Simulation summary

With PBEsol, we obtain for BaPb₃Ga₄O₁₀ [P1, No. 1] a B0 of 63 GPa.

With HSE06, we obtain for half-Heusler HfPdSn [F4̄3m, No. 216] (at 0.5 GPa) a calculated bandgap of 0.60 eV.